Calculated properties

Crystal & Space group & Case & Functional & Remark & Result \\
\hline
alpha-quartz SiO2 & - & C substituting for Si adjacent to a H interstitial, charge -1, C1 symmetry, local vibrational mode: the highest of 6, mainly a stretch of C-H & r2SCAN & - & isotope shift of the harmonic wavenumber (D in place of the defect's H) -770.2 cm-1; harmonic H/D wavenumber ratio (D in place of the defect's H) 1.344; isotope shift of the harmonic wavenumber (¹³C in place of ¹²C at the defect's C) -11.1 cm-1 \\
4H-SiC & P63mc & interstitial C next to interstitial H, 4H polytype, charge -1, C1 symmetry, local vibrational mode: the 2nd highest of 7 found about its light atoms, a bend or wag of H across its bond to C & r2SCAN & further local modes may be missing & isotope shift of the harmonic wavenumber (¹³C in place of ¹²C at the defect's C) -2.0 cm-1; isotope shift of the harmonic wavenumber (¹³C in place of ¹²C at a C 1.46 Å from the defect's C) -3.2 cm-1 \\
diamond cubic Si & - & substitutional Ge adjacent to a C interstitial, charge 0, Cs symmetry, local vibrational mode: the 2nd highest of 2, mainly a stretch of Si-C & r2SCAN & - & isotope shift of the harmonic wavenumber (¹³C in place of ¹²C at the defect's C) -27.7 cm-1; isotope shift of the harmonic wavenumber (³⁰Si in place of ²⁸Si at a Si 1.73 Å from the defect's C) -7.0 cm-1 \\